amorphous SbS (atomic ratio Sb:S = 38:62)
functional: r2SCAN+rVV10
remark: this method failed its lab check; its conductivities tend to be low
Allen-Feldman thermal conductivity (100 K): 0.150 W/(m K)
Allen-Feldman thermal conductivity (150 K): 0.170 W/(m K)
Allen-Feldman thermal conductivity (200 K): 0.180 W/(m K)
Allen-Feldman thermal conductivity (250 K): 0.186 W/(m K)
Allen-Feldman thermal conductivity (400 K): 0.194 W/(m K)
Allen-Feldman thermal conductivity (500 K): 0.195 W/(m K)